DFT results

formula & space group & functional & zero-point shift of the gap at a fixed lattice, with r2SCAN's phonons [meV] & shift of the gap at 300 K at a fixed lattice, with r2SCAN's phonons [meV] \\
\hline
barium arsenate (Ba$_3$(AsO$_4$)$_2$) & R$\bar{3}$m & r²SCAN's harmonic phonons & -632 & -977 \\
vaterite-type YBO3 & C2/c & r²SCAN's harmonic phonons & -683 & -793 \\
cubic double perovskite strontium aluminum niobate & - & r²SCAN's harmonic phonons & -502 & -552 \\
beryllium carbide (Be$_2$C) & Fm$\bar{3}$m & r²SCAN's harmonic phonons & -219 & -229 \\